First-principles data

1. Ca1 Ge2 O6 Sr1 [Pmma, No. 51], superlattice, 2/2 stacking: HSE06 hybrid DFT average nearest-neighbor distance around Sr (CN = 12) 2.678 angstrom